First-principles data

1. SiH3(NMe2) adsorbed on Si(111), with one H on each top Si atom, associative (non-dissociative) adsorption at 0.87 nm⁻²: r2SCAN+rVV10 (remark: not checked against measurements) adsorption energy (negative if bound) -0.28 eV
2. CO2 adsorbed on OH-terminated amorphous HfO2 (6.7 OH nm⁻²), associative (non-dissociative) adsorption at 0.84 nm⁻²: rev-vdW-DF2//r2SCAN+rVV10 (remark: not checked against measurements; one small patch, and a learned potential made the glass; at best metastable, as a reacted form is lower in r2SCAN+rVV10) adsorption energy (negative if bound) -0.37 eV
3. SiH4 adsorbed on OH-terminated amorphous SiO2 (4.1 OH nm⁻²), associative (non-dissociative) adsorption at 0.69 nm⁻²: RPA@PBEsol//r2SCAN+rVV10 (remark: not checked against measurements; one small patch, and a learned potential made the glass; the surface is metastable, as it has a lower form) adsorption energy (negative if bound) -0.23 eV
4. 1,3-dimethylimidazol-2-ylidene adsorbed on amorphous Al2O3 with 7.2 OH per nm², associative (non-dissociative) adsorption at 0.90 nm⁻²: ωB97M-V//r2SCAN+rVV10 (remark: not checked against measurements; one small patch, and a learned potential made the glass; the surface is metastable, as it has a lower form) adsorption energy (negative if bound) -1.93 eV
5. CHF3 on θ = 0.25 ML O (hcp hollows, 2×2) on Ru(0001), associative (non-dissociative) adsorption at 0.99 nm⁻²: vdW-DF2 (remark: not checked against measurements) adsorption energy (negative if bound) -0.29 eV